Simulation summary

According to HSE06 hybrid DFT, Ir on Zr's site in monoclinic ZrO2 (space group P21/c) (charge +2, spin 3/2, about C1 symmetry, nucleus: O with 1 Ir at 1.87 Å and 2 Zr at 2.34 to 2.40 Å, 1.87 Å from the atom with the most spin) has an oxygen-17 hyperfine interaction tensor eigenvalue closest to zero of 11.4 MHz, an intermediate-magnitude principal value of the ¹⁷O hyperfine tensor of -12.5 MHz, an oxygen-17 hyperfine interaction tensor eigenvalue farthest from zero of -32.3 MHz and a core spin-polarisation contribution to A_iso(¹⁷O) of 18.3 MHz.
According to HSE06 ΔSCF on r2SCAN geometries, a Ga atom (with a share of the trapped electrons; neighbours O at 1.89, 1.92 and 1.94 Å; nearest metal In at 2.60 Å; 1.66 Å from the defect) at an O vacancy with one H 2.1 Å away (charge -1; as H on metal; the missing O was bonded to 3 Ga; the metals nearest to the vacant site are Ga at 1.7 Å, In at 1.7 Å, Ga at 2.7 Å, Ga at 3.3 Å and Ga at 3.4 Å) in amorphous oxide of In and Ga in the atomic ratio 1:1 (remark: not checked against measurements; a learned potential made the glass; metals trap two of the electrons, and in HSE06 such forms are almost never as stable as charge +1; includes a lasting rearrangement of the glass; without the cell's charged background, about 0.2 eV higher per unit of positive charge) has a gallium 2p core-level binding energy minus its mean value in the film without defects of -0.08 eV.
At the r2SCAN on HSE06 geometries level, Tc(Sn) in cassiterite (tin dioxide) (charge +2, spin 1/2, about D2h symmetry, nucleus: Sn with 6 O at 2.04 to 2.17 Å, 3.76 Å from the atom with the most spin, mean of 4 alike) (remark: the isotropic part lacks core polarization) shows an a_iso(¹¹⁹Sn) of -76.4 MHz and an A_dip(¹¹⁹Sn) (A∥ = A_iso + 2A_dip) of -4.74 MHz.
At the r2SCAN+rVV10 level, the reaction H* + Br* → HBr(g) (recombinative desorption) at the two atoms of one dimer (Ge-H and Sn-Br) on otherwise clean Ge(001)-2×1 (2.56 nm² cell) (remark: other bonds change too; the saddle covers only part of the step; the saddle may be that of another motion) shows a zero-point energy difference between transition state and initial state of -0.05 eV.
According to transition-state theory on PBEsol, a single Co adatom at an A step (with a square microfacet) of Zr(0001) (remark: the same calculation in r2SCAN+rVV10 missed its lab check on barriers; functionals disagree on its spin; the prefactor is assumed, and may be tenfold off) has an exchange rate per path for step descent at 25 °C of 1.6e+07 s⁻¹, an exchange rate per path for step descent at 100 °C of 1.9e+08 s⁻¹, an exchange rate per path for step descent at 250 °C of 3.1e+09 s⁻¹ and an exchange rate per path for step descent at 400 °C of 1.5e+10 s⁻¹.
According to optB88-vdW//rev-vdW-DF2, the reaction AlH(CH3)2* → Al(CH3)2* + H* on Al-terminated Al3Ti(110) precovered with 17.1 Al per nm² (1.4 nm² cell) (remark: the same calculation in rev-vdW-DF2 missed its lab check on clean surfaces' barriers) has an activation barrier relative to the adsorbed reactant of 0.52 eV, an ETS − E(separately adsorbed products) of 0.21 eV, a saddle-point energy with respect to the gaseous reactant of -0.72 eV and a ΔEa,app (covered − clean), with gas-phase reference states of 0.33 eV.
According to TASK on r2SCAN geometries, lead-doped InP (F-43m) with a dopant concentration of 3.1×10²⁰ atoms/cm³ (1.56% of the indium replaced) (periodic array of neutral dopants, at the undoped r2SCAN+rVV10 lattice, no spin-orbit coupling) (remark: not checked against measurements) has a total magnetic moment per dopant of 0.96 Bohr magnetons, a site-projected magnetic moment of Pb of 0.16 Bohr magnetons and a mag. moment on the atoms bonded to Pb of 0.46 Bohr magnetons.
At the PBE0-D3(BJ)//ωB97X-D3(BJ) (ωB97X-V for some structures) level, the gas-phase reaction Ru(C2H5)Cp(CO)2 + SiH(OSiH3)3 → RuH(C2H5)(CO)2 + Si(OSiH3)3(cyclo[CHCHCHCHCH]) (second reactant: a molecular model of a hydride; surface modeled: silica) (remark: not checked against measurements) shows an enthalpy change of the reaction at 298 K of 147.8 kJ mol⁻¹.
At the r2SCAN with HSE06 band edges level, Pd(i) in CuAu-I GaAlAs2 (an ordered alloy) (remark: a lower state may be missing; a further charge may be stable) shows a maximum stable charge state, q_max of 1 e and a lowest thermodynamically stable charge state of 0.00 e.
According to binary-encounter-Bethe (BEB) theory on G0W0 levels//ωB97X-D3(BJ), gaseous CBr (name: bromomethylidyne radical) (remark: not checked against measurements) has an electron energy at which the ionization cross section peaks of 66 eV.
According to r2SCAN+rVV10, the reaction B-C + HBr → B-Br + H-C of one molecule with one B-C bond in Si28B24N54C8H10 model of amorphous SiBCN with 8 at.% hydrogen (at one 1.65 Å bond picked as typical, with the attacked B bonded to 2 N and 1 C, and the leaving C to 3 B and 1 Si at angles of 103°, 113° and 117° to the bond) (remark: the glass is a bond-switching model; this glass's gap and easiest reactions may be those of defects; the molecule splits at another bond first) has a computed band gap Eg of the simulation cell (Γ point, product) of 2.68 eV.
According to r2SCAN meta-GGA, an O atom (bonded to 2 In and 1 Ga; 3.39 Å from the defect) at an O vacancy holding two H (charge +2; as one H on metal and a hydroxyl; the missing O was bonded to 1 In, 1 Ga and 1 Zn; nearest metals Ga at 1.7 Å, In at 2.3 Å, Zn at 2.4 Å, In at 3.3 Å and Zn at 3.4 Å) in a-InGaZnO (In:Ga:Zn = 2:1:2) (remark: such values missed their lab check; a learned potential made the glass) has a C_Q(¹⁷O) of 4.67 MHz and an EFG asymmetry parameter η of 0.79.
At the HSE06 hybrid DFT level, Cl(As) in gallium arsenide (net spin 0 μB at charge +2 and 1 μB at charge +1) (remark: one charge is never the lowest (negative U)) shows a configuration coordinate displacement ΔQ for the +2/+1 transition of 4.38 amu^½ Å and a largest atomic displacement between the +2 and +1 charge states of 0.54 Å.
According to ωB97X-D3(BJ), the gas-phase protolysis transition state [NbBr5···(CH3)3CNH2]‡ leading to Nb((CH3)3CNH)Br4 + HBr (singlet path) has a bond-forming H···Br distance of 1.53 Å and a Mayer bond order of the incipient H···Br bond of 0.73.
At the ωB97X-D3(BJ) level, an intermediate in the gas-phase exchange of ligands between TiH3I and BH3 to give TiH4 and BH2I (singlet, with both the old and the new bonds) shows a Ti-I bond length (bond that breaks during the reaction) of 2.74 Å, a Mayer bond order of the Ti–I bond broken in the reaction of 0.60, a B-H bond length (bond that breaks during the reaction) of 1.25 Å, a Mayer bond order of the B–H bond broken in the reaction of 0.73, a Ti-H internuclear distance for the bond formed in going from reactants to products of 1.98 Å and a MBO of the Ti–H bond that forms in the reaction of 0.25.
At the DFT-LDA level, PtSSe/PtSe2 heterobilayer (top/bottom) in AbC/BaC stacking, upper layer S-Pt-Se bottom to top (sites lettered from the bottom, anions in capitals, strained to a common lattice) (remark: not checked against measurements) shows a relative energy ΔE (reference: AbC AcB stacking) of -17.47 meV per unit cell, a vdW gap d_vdW (atomic plane to atomic plane) of 2.560 Å, a Δφ (electrostatic potential in vacuum, above minus below) of 298.4 mV, an interlayer shear mode frequency in the rigid-layer approximation of 22.0 cm-1 and an interlayer breathing mode of rigid layers of 33.8 cm-1.
At the PBEsol on r2SCAN geometries level, vacancy-assisted Bi migration in purple plague (space group Fm-3m) (on Al's site, paired with a vacancy of Al, rich limits set by the pure elements or spontaneous vacancies, ignoring other compounds) (remark: the same calculation in r2SCAN missed its lab check; an upper bound; diffusion in real samples may be far faster) shows a Q with thermal equilibrium vacancies (Au-rich limit) of 1.58 eV and a Q with thermal equilibrium vacancies (Al-rich limit) of 2.26 eV.
At the r2SCAN with a full core hole level, an O atom (neighbours Ga at 1.88 Å (which has 4 O), Ga at 1.90 Å (4 O), Ga at 1.94 Å (4 O); 2.56 Å from the defect) at an O vacancy (charge 0; the missing O was bonded to 3 Ga; nearest metals Ga at 1.4 Å, Ga at 1.8 Å, Ga at 2.2 Å, Ga at 2.8 Å and Ga at 3.0 Å) in amorphous Ga2O3 (remark: such values missed their lab check; a learned potential made the glass) shows a shift in the O K-edge absorption threshold with respect to the same atom without the defect of -0.23 eV and an O K-edge absorption centroid shift relative to the same atom without the defect of -0.13 eV.
At the DFT (PBEsol) level, lateral Sn diffusion within the coincidence-lattice interface of Cu(111) on Ti-terminated TiN(111) (matched at 4:3 surface cells, rotated by 30°, TiN strained by -2.4% and -2.4%) (remark: the same calculation in r2SCAN missed its lab check; an idealized interface) shows a ΔE_seg (reference: most stable solute site in bulk Cu, negative = segregation favored) of -0.38 eV.
According to HSE06 hybrid DFT, Cr(Zn) in MgZn7Se8 (space group F-43m) (an ordered alloy, on the 4b site with 4 Se neighbours at a mean 2.47 Å) (remark: this method missed its lab check on levels) has a zero-phonon transition energy for electron capture by the q = +1 defect of 2.02 eV, a relaxation energy for electron capture in charge state +1 of 0.36 eV, a ⟨ħω⟩ (e⁻ capture, initial q = +1) of 24 meV, a lower bound on the Huang–Rhys factor S for electron capture in charge state +1 of 14.9, a classical energy barrier to non-radiative electron capture by the defect in charge state +1 of 1.91 eV and an emission peak energy for radiative electron capture in charge state +1 of 1.66 eV.
At the r2SCAN meta-GGA level, an In atom (bonded to 6 O; 3.54 Å from the defect) at interstitial H (charge -1; as H on metal; nearest metals Ga at 1.6 Å, In at 2.0 Å, In at 3.1 Å, In at 3.3 Å and In at 3.4 Å) in a-InGaZnO (In:Ga:Zn = 4:1:1) (remark: not checked against measurements; a learned potential made the glass; usually not the lowest form at this charge; includes a lasting rearrangement of the glass; without the cell's charged background, about 0.2 eV higher per unit of positive charge; with the core hole its sign may differ) shows an In 1s BE shift (initial state only) vs. mean In BE of the defect-free film of -0.32 eV and an initial-state In 1s core-level binding energy shift relative to the same atom in the defect-free structure of 0.13 eV.
According to r2SCAN ΔSCF on r2SCAN+rVV10 geometries, a C atom (bonded to H and 2 O) of intact adsorbed HCOOH on bare Cu2O(111) (coverage 0.81 per nm²) (remark: its lab check passed, but had no case like this; another termination may be more stable; the surface is metastable, as it has a lower form; partly dissociated, with a bond stretched by over 18%; includes a rearrangement of the slab; less sure, as electrons probably drifted into a level that the hole pulls down) has a C 1s core-level binding energy (CLBE, from the surface's pre-adsorption vacuum level, aligned to one measured peak) of 293.04 eV.
According to DFT-LDA, a bilayer of GaSe-type Ga2SeTe (Te-Ga-Ga-Se from the bottom) on GaSe-type Ga2SeTe (Se-Ga-Ga-Te from the bottom) sliding from AbbA BccB to AbbA CaaC stacking (sites lettered from the bottom, anions in capitals) (remark: not checked against measurements) has a 2D elastic stiffness constant C11 of the monolayer of 71.2 N/m and a 2D elastic stiffness constant C12 of the monolayer of 16.0 N/m.
According to r2SCAN meta-GGA, a Ga vacancy near the interface of SiO2 on the polar faces of GaN (0.6 Å into the GaN from interface 1, the Ga face, (0001), of GaN against SiO2, at a site bonded to 3 N + 1 O) (remark: one site in one model; a nearby site is lower; a lower state of another sort isn't counted; includes a wider rearrangement of the stack; the carrier is trapped on other atoms nearby; the same calculation in HSE06 missed its lab check) has a Hubbard U of the defect level, U_eff, with q = 0 as the middle charge state of -2.36 eV and a Hubbard U of the defect level, U_eff, with q = -1 as the middle charge state of 0.51 eV.
According to r2SCAN meta-GGA, nickel at the Σ19 (331)[1-10] symmetric tilt grain boundary in fcc copper (substituting for Cu, 3.59 solute atoms per nm²) (remark: the solute's site lies off the boundary plane) has a minimum Ni-Cu internuclear distance of 2.42 Å, a minimum Ni–Ni separation of 2.53 Å, a net atomic charge of the Ni solute from Bader analysis of -0.08 e and an increase in normal expansion over the pure, solute-free grain boundary of -0.04 Å.
According to HISS, the V(Hf)–W(Hf) center in monoclinic hafnium oxide (net spin 1 μB at charge +1 and 0 μB at charge 0, in a metastable form at charge 0) (remark: one charge is never the lowest (negative U); the host also self-traps holes; such barriers missed their lab check, and real ones can be far lower) has a Marcus hole-capture barrier, q = 0 of 0.06 eV.
At the optB88-vdW//rev-vdW-DF2 level, the reaction Si2Cl6* → 2 SiCl3* on Si-terminated NbSi2(10-12) precovered with 3.3 N(CH3)2 per nm² (1.53 nm² cell) (remark: the same calculation in rev-vdW-DF2 missed its lab check on clean surfaces' barriers; an adsorbed state may be short-lived; the surface itself rearranges; the layer rearranges into a higher form than its reference, and a lower one may exist; the search may have missed a lower arrangement of the layer; a lower path, on which other bonds change too, may exist; only an estimate, as no saddle converged) shows an activation barrier relative to the adsorbed reactant of 1.97 eV.
According to RPBE//r2SCAN+rVV10, the etch step (*AsH)(*Cl)InCl2 → the surface without it + InCl3(g) (InCl3 leaving; once the site has reacted with 3 HCl) on bare InAs(110) (1.57 nm² cell) (remark: not checked against measurements; it's only for a move to another site; the saddle may be that of another motion) has an Ea of 0.61 eV, an energy barrier of the back reaction from the adsorbed products of 0.61 eV and a highest overall barrier between any state and a later state, with the desorption step counted of 0.65 eV.
At the HSE06 hybrid DFT level, the C-site vacancy in the interface region of SiO2 on a 4H-SiC(1-100) substrate (0.2 Å into the 4H-SiC from interface 1, at a site bonded to 1 O + 3 Si) (remark: one site in one model; the defect moves or rebonds away from this site; its rebonding leaves an atom further out short of a bond; this method missed its lab check) shows an ε(+1/0) − E_VBM, 4H-SiC of 1.49 eV, a +1/0 transition level below the CBM of 4H-SiC of 1.64 eV, a +1/0 CTL referenced to the VBM of amorphous SiO2 of 3.64 eV and a trap level (+1/0) below EC of a-SiO2 of 3.83 eV.
According to LAK on r2SCAN geometries, a Zn atom (bonded to 3 O and 1 H; to 4 O without the defect; 1.65 Å from the defect) at an O vacancy holding two H (charge +2; as one H on metal and a hydroxyl; the missing O was bonded to 2 Ga and 1 Zn; nearest metals Zn at 1.7 Å, Ga at 1.8 Å, Ga at 3.1 Å, Ga at 3.3 Å and Ga at 3.3 Å) in amorphous oxide of Ga and Zn in the atomic ratio 2:1 (remark: such values missed their lab check; a learned potential made the glass; includes a lasting rearrangement of the glass; the sign means little, as η is near 1) has a ⁶⁷Zn quadrupole coupling C_Q (eQV_zz/h) of 11.7 MHz.
At the r2SCAN meta-GGA level, an O atom (bonded to 2 In, 1 Ga and 1 Zn; 3.53 Å from the defect) at two interstitial H from a split H2 (charge 0; as one H on metal and a hydroxyl; the metals nearest to either H are Zn at 1.9 Å, In at 1.9 Å, Ga at 2.4 Å, In at 2.5 Å and Zn at 3.2 Å) in low-density amorphous InGaZnO4 (4.75 g/cm³) (remark: not checked against measurements; a learned potential made the glass; with the core hole its sign may differ) shows an O 1s BE shift (initial state only) vs. mean O BE of the defect-free film of 0.46 eV and an initial-state O 1s core-level binding energy shift relative to the same atom in the defect-free structure of 0.14 eV.
According to rev-vdW-DF2, an ordered monolayer of the phosphonic acid C11H23O3P (R-PO(OH)2 → RPO3H* + H*, R = undec-10-enyl, H* on a surface anion) on clean wz-ZnO(10-10) surface (remark: this kind of calculation missed its lab check; at one density or more, a proton has passed between the heads, so the equation gives their average form; at one density or more, protons moved, so the layer isn't quite the equation's product) has a grafting density σ with minimum energy per molecule (σ = 2.39, 2.98 or 3.98) of 2.98 molecules/nm².